DFT results

V3GaC (vanadium gallium carbide) [Cmcm, no. 63], (130) surface / BEEF-vdW, on RPBE's structures / ΔE_CO* (BEEF-vdW) -1.80 eV
Ta3V7Si6 (tantalum vanadium silicide) [P-62m, no. 189], (0001) surface / BEEF-vdW, on RPBE's structures / ΔE_CO* (BEEF-vdW) -1.98 eV
Mo3CoB3 [Cmcm], (130) surface / BEEF-vdW, on RPBE's structures / ΔE_CO* (BEEF-vdW) -1.88 eV
Ta4MoC4 [I4/m], (001) surface / BEEF-vdW, on RPBE's structures / ΔE_CO* (BEEF-vdW) -1.66 eV
Zr4BN2(110) surface [P4_122, no. 91], slab: large / BEEF-vdW, on RPBE's structures / ΔE_CO* (BEEF-vdW) -3.60 eV